First-principles data

According to BEEF-vdW, Zr substituting for Al in WAl12 (Im-3) (1 in 24) has a DOS within ~0.4 eV of EF of 0.391 states/eV per atom.
According to HSE06, TbAl₂Ge₂ (P3̄m1) has a maximum atom-resolved spin moment of 5.777 μB.
At the HISS level, PtAu3 (Pmm2) shows a DOS within ~0.4 eV of EF of 0.282 states/eV per atom.
According to GFN1-xTB (tight binding), GeSi₉C₂ (Pmm2) has a DOS within ~0.4 eV of EF of 0.067 states/eV per atom.
According to r2SCAN, Au₈Sn (I4/mmm) has a D_calc of 17.25 g cm⁻³, a ⟨dNN⟩ of 2.919 angstrom and an avg. distance from Au to its 12 NNs of 2.947 angstrom.
According to HSEsol, CsRbSe₆ (P1) (remark: doubtful: it includes the strain energy of another functional's geometry) has an E_mix (ref. CsSe₃ and RbSe₃, both P1̄) of 2.566 meV atom⁻¹.
Experiment gives SnSe2 (phase not stated) a smallest direct gap of 1.97 eV (single crystal, 77 K, allowed direct transitions, n-type, optical absorption). According to MS-PBEl, a sheet of SnSe2 (R-3m) (2 layers) has a theoretical lowest direct bandgap of 1.210 eV.
At the r2SCAN level, HfMo₁₁Ge₄ (C2) (middle pair) shows a DOS within ~0.4 eV of EF of 0.461 states/eV per atom.
According to PBEsol, the CaPtAuAl₂ (100) surface (P4/nmm) (4.3 Å film) has a work function of 3.30 eV.
At the r2SCAN+D3(BJ) level, the (100) surface of Sr2CuGe2O7 (P-421m) (8.3 Å film) shows a surface formation energy of 1.78 J m⁻².
At the r2SCAN level, the YAuCuIn (110) surface (F4̄3m) (9.5 Å film) shows a surface formation energy of 1.13 J m⁻².
According to HSE06, Cd substituting for In (Cd(In)) in TlCu₂InCl₆ (R3̄) (1 in 4) has a cell spin magnetic moment of 1 μB.
At the HISS level, the YHOSe (100) surface (P2₁/m) (5.1 Å film) shows a theoretical lowest direct bandgap of 4.116 eV.
At the r2SCAN level, the Rb₂HfF₆ (112̄0) surface (P3̄m1) (9.1 Å film) shows a ⟨dNN⟩ of 2.166 angstrom, a film thickness (nucleus to nucleus) of 8.803 angstrom and a minimum nearest-neighbour distance of 1.948 angstrom.
According to HSE06, Se substituting for As in In4P3As (Pmm2) (1 in 4) has a theoretical largest energy gap near the Fermi level of 0.967 eV and a theoretical highest occupied to lowest unoccupied eigenvalue gap of 0.000 eV.
At the PBEsol level, the CsAu₂P (110) surface (Cmcm) (8.7 Å film) shows a theoretical electronic band gap of 0.75 eV.
At the PBEsol level, the NbMnIrAl (110) surface (F4̄3m) (10.7 Å film) shows a work function of 4.71 eV.
According to PBEsol, a neutral missing C atom (V(C)) (site 2 of 3) in Sn₂Si₄C₅Ge (P2) (48-atom cell, from the pure elements) has an E_form of 1.11 eV.
According to PET-MAD-S 1.6 (machine-learned potential), Al₂AsSb (Pmc2₁) has a bulk modulus of 59 GPa.
At the r2SCAN level, a neutral missing Ta atom (V(Ta)) in HfTaB₄ (P6/mmm) (54-atom cell) shows a DOS within ~0.4 eV of EF of 0.167 states/eV per atom.
According to optB88-vdW, LiCaGaF6 (P312) has a volume of 12.4 A^3/atom.
According to SG4, TaNi₂Al₅ (I4/mmm) has a theoretical electronic band gap of 0.00 eV.
According to HSE06, Co substituting for Ga (Co(Ga)) in Sr₃Ga₃Ge₂NbO₁₄ (P321) (1 in 6) has a theoretical largest energy gap near the Fermi level of 3.638 eV.
At the vdW-DF-C09 level, HfTi₄MoSi₄ (P4/m) (remark: doubtful: it includes the strain energy of another functional's geometry) shows an E_mix (ref. Hf₅MoSi₄ and Ti₅MoSi₄, both P4/m) of 22.29 meV atom⁻¹.